{"formula": "monoclinic hafnium(IV) oxide", "case": "Si–N complex (Si_Hf–N_O), charge +2, spin 1/2, on the O site with 3 Hf at a mean 2.08 Å, about C1 symmetry, nucleus: Hf with 6 O at 2.04 to 2.24 Å and 1 N at 2.22 Å, 2.22 Å from the atom with the most spin", "xc": "HSE06", "remark": "the isotropic part lacks core polarization", "¹⁷⁷Hf A-tensor eigenvalue of smallest magnitude [MHz]": -9.73, "intermediate-magnitude principal value of the ¹⁷⁷Hf hyperfine tensor [MHz]": -10.1, "hafnium-177 hyperfine interaction tensor eigenvalue farthest from zero [MHz]": -11.8}